DFT results

When the (010) surface of ZrIrZn (Cmcm) is calculated with DFT (LDA), the surface formation energy is 2.0 J/m2. We ran DFT-r2SCAN on the (110) surface of La2ZnSiN4 (I-4) and found that its surface formation energy is 0.9 J/m2. We ran DFT-r2SCAN on the (121) surface of TmAlO3 (Pnma) and found that its surface formation energy is 1.8 J/m2. We ran r2SCAN+D4 on orthorhombic Cu2BiAsS4 (100) (Pmn2_1) and found that its surface formation energy is 0.4 J/m2. We ran r2SCAN+rVV10 on triclinic Nb2Sn2O7 (100) (P1) and found that its surface formation energy is 0.5 J/m2. We ran r2SCAN+rVV10 on orthorhombic Al3CuPN5 (111) (C222_1) (remark: may be polar) and found that its surface formation energy is 2.7 J/m2. When tetragonal TiCd14Te16 (001) (P-42m) is calculated with r2SCAN+rVV10 (remark: may be polar), the surface formation energy is 0.8 J/m2. We ran DFT-r2SCAN on the (001) surface of Mo4P5 (I41md) and found that its surface formation energy is 0.4 J/m2. When the (001) surface of TaMoTe3I (Pmna) is calculated with r2SCAN+rVV10, the surface formation energy is 0.2 J/m2. We ran r2SCAN+rVV10 on orthorhombic In2CdGeP4 (100) (Pmn2_1) and found that its surface formation energy is 0.8 J/m2. We ran DFT-r2SCAN on orthorhombic AlPtCa (102) (Pnma) and found that its surface formation energy is 1.1 J/m2. When hexagonal TaScGe (11-20) (P-62m) is calculated with DFT-r2SCAN, the surface formation energy is 1.9 J/m2. When monoclinic Hf6Y5La2N15 (001) (Cm) is calculated with DFT-r2SCAN, the surface formation energy is 1.4 J/m2. We ran r2SCAN+U on triclinic KNiH9C2O10 (010) (P-1) and found that its surface formation energy is 0.2 J/m2. We ran DFT-r2SCAN on tetragonal ZrSc4N4 (001) (I4/m) and found that its surface formation energy is 1.4 J/m2. We ran DFT-r2SCAN on monoclinic ZnAg2SiO4 (001) (Pc) and found that its surface formation energy is 0.8 J/m2.